First-principles data

HfSiO4 (I41/amd), P on Si's site next to Y on Hf's site; PBE0; (+1/0) level relative to the valence band maximum: 0.39 eV; (0/−2) level relative to the valence band maximum: 6.37 eV
cotunnite-type calcium hydride, H self-interstitial (H_i); r2SCAN with HSE06 band edges; (+1/−1) level relative to the valence band maximum: 2.37 eV; (+1/−1) level's depth below the conduction band minimum: 1.69 eV
scandium fluoride (Pm-3m), Cu interstitial (Cu_i); HSE; (+2/+1) level relative to the valence band maximum: 3.69 eV; (+2/+1) level's depth below the conduction band minimum: 5.11 eV; (+1/0) level relative to the valence band maximum: 7.25 eV; (+1/0) level's depth below the conduction band minimum: 1.55 eV; (0/−1) level relative to the valence band maximum: 7.39 eV; (0/−1) level's depth below the conduction band minimum: 1.40 eV
β-thorium tetrachloride, Li interstitial (Li_i); r2SCAN+rVV10 with HSE06 band edges (remark: further charges may be stable); (+1/0) level relative to the valence band maximum: 4.37 eV; (+1/0) level's depth below the conduction band minimum: 0.94 eV